Computed values

According to PBE, the (010) surface of Hf2Ta3C5 [Immm] (9.0 Å film) has a calculated band gap of 0.00 eV.
According to PET-MAD-S 1.6+D3(BJ) (machine-learned potential), yttrium scandium aluminum nitride (YSc4AlN6) [Pm, monoclinic] has a compression modulus of 180 GPa.
At the r2SCAN level, the Cd2SSe(100) surface [P4/nmm, tetragonal] (6.0 Å thin film) shows a mean nearest-neighbour (NN) spacing of 2.663 Å, an extent of the slab's atomic coordinates along the surface normal of 4.019 Å and a separation of the closest pair of atoms of 2.585 Å.
According to PBEsol, W3Si2Ge4 [Fmm2] has a density of states within about 0.4 eV of the Fermi energy of 0.212 states/eV per atom and a mixing energy relative to WSi2 and WGe2 in the I4/mmm structure of 24.04 meV/atom.
At the HSE06@PBE level, the (100) face of LaTaO4 (lanthanum orthotantalate) [I-4m2, tetragonal] (4.0 Å thin film) shows an EA of 1.97 eV.
At the PBEsol level, the zinc metagermanate ilmenite(11-20) surface (10.0 Å thin film) (remark: doubtful: the cells may differ in a second way, such as a distortion that only some of them made, so their differences needn't come from the stated change) shows a mean nearest-neighbour (NN) spacing of 1.869 Å, an extent of the slab's atomic coordinates along the surface normal of 9.630 Å and a separation of the closest pair of atoms of 1.746 Å.
At the PBE level, a neutral In vacancy defect in CdIn2Se4 (cadmium indium selenide) [P-42m, tetragonal] (28-atom simulation cell) shows an average outward movement of the atoms coordinating the defect site of -0.703 Å and a maximum host-atom displacement of 1.005 Å.
When YN (Fm-3m) is measured, the formation enthalpy is -71.5 kcal/mol (fcc, 298 K). According to BLYP, B1 yttrium(III) nitride (remark: doubtful: it includes the strain energy of another functional's geometry) has a formation energy of -2.00 eV per atom.
At the PBE level, substitutional Zr on the Ti site in titanium tantalum silicide (TiTaSi4) [F222, orthorhombic] (1-in-6 replacement) shows an energy of substitution of 0.14 eV.
As measured, the (110) surface of InP (F-43m) has a surface energy of 0.86 J/m² ((110) face, fracture surface energy). At the PW91 level, the (110) surface of zinc-blende InP [F-43m] (6.2 Å film) (remark: doubtful: it includes the strain energy of another functional's geometry) shows a surface energy γ of 0.63 J m-2.
According to PBEsol, the (001) surface of Fe2As [P4/nmm] (11.5 Å film) has a density of states within about 0.2 eV of the Fermi energy of 0.856 states/eV per atom, a spin polarization near E_F of -46.38 % and a highest spin moment of any atom of 2.466 μB.
At the MS2 level, substitutional Hg on the Ga site in aluminum gallium phosphide (Al3GaP4) [P-43m, cubic] (1-in-4 replacement) shows a calculated largest energy gap near the Fermi level of 1.907 eV and a calculated energy separation between the highest filled and lowest empty states of 0.000 eV.
Experiment gives Co (Fm-3m) a mean surface energy of 2.282 J/m² (high temperature, near melting point). At the PBEsol level, the fcc cobalt metal(110) surface (7.4 Å thin film) shows a surface energy γ of 2.90 J m-2.
According to PBE, the (10-10) surface of delafossite CuInO2 [R-3m] (4.8 Å film) (remark: doubtful) has an extent of the slab's atomic coordinates along the surface normal of 4.297 Å and a separation of the closest pair of atoms of 1.737 Å.
According to PBEsol, a neutral Zr vacancy in a sheet of HfZr2S6 (27-atom cell) has a vertical distance between the top and bottom atoms of 3.061 Å, an average outward movement of the atoms coordinating the defect site of -0.327 Å and a maximum host-atom displacement of 1.943 Å.
Measurements on VO2 (P21/c) find a work function of 4.81 eV. According to PBEsol, the rutile vanadium(IV) oxide(001) surface [P4_2/mnm, tetragonal] (5.6 Å thin film) has an E_vac − E_F of 4.85 eV.
At the r2SCAN level, the In6SbAs2P3(10-10) surface [P31m, trigonal] (19.5 Å thin film) shows a mean nearest-neighbour (NN) spacing of 2.584 Å, an extent of the slab's atomic coordinates along the surface normal of 17.87 Å and a separation of the closest pair of atoms of 2.491 Å.
According to r2SCAN, WMoSTe3 [C2/m, monoclinic] has a calculated minimum vertical band gap of 1.057 eV.
At the PET-MAD-S 1.6 (machine-learned potential) level, Ag2AlF5 [P4/mmm] shows a V/N of 13.7 Å3/atom.
According to SevenNet-0 (machine-learned potential), a neutral O vacancy defect (site 1 of 2) in HfZrSi2O8 [I-4m2, tetragonal] (36-atom cell, μ_i = μ_i(pure element)) has a defect formation energy of 6.07 eV.
According to PBEsol, SnGe5C6 [P31m, trigonal] has a crystallographic density D_x of 6.142 g/cc, a mean nearest-neighbour (NN) spacing of 1.988 Å, an a-axis length of 5.670 Å, a unit-cell edge length c of 5.378 Å, an average distance d_avg from Sn to the 4 nearest atoms of 2.148 Å and an average distance d_avg from Ge to the 4 nearest atoms of 1.983 Å.
At the HSE06@PBE level, the (010) face of aluminum gallium arsenide (AlGaAs2) [Cm, monoclinic] (9.9 Å thin film) shows a calculated minimum vertical band gap of 2.330 eV.
At the PBE level, the ferroelectric sodium nitrite(010) surface (8.2 Å thin film) shows an ionization energy of 6.22 eV.
According to PBEsol+D3(BJ), the (010) surface of Ag2CuSn [P21/m] (4.6 Å film) has an E_vac − E_F of 4.46 eV.